When N4Si2Zr (R3m) is calculated with PBE (remark: doubtful: it includes the strain energy of another functional's geometry), the formation energy is -0.9 eV/atom.
When a sheet of ZrSnSe4 is calculated with LDA, the formation energy is -0.7 eV/atom.
We ran PET-OMat-S (machine-learned potential) on PdSn intermetallic (R-3m) and found that its formation energy is -0.4 eV/atom.
We ran LDA on BaPbSn2O6 (barium lead tin oxide) (Cm) (remark: doubtful: it includes the strain energy of another functional's geometry) and found that its formation energy is -2.1 eV/atom.
When CNbSiV (R3m) is calculated with PBE, the formation energy is -0.4 eV/atom.
When TiPt3Si4 (titanium platinum silicide) (Pm) is calculated with PBEsol, the formation energy is -0.7 eV/atom.
We ran PBE on BN3ScY (Imm2) (remark: doubtful: it includes the strain energy of another functional's geometry) and found that its formation energy is -1.0 eV/atom.
We ran PET-OMAD-S (machine-learned potential) on Al2BInN4 (Pm) and found that its formation energy is -0.8 eV/atom.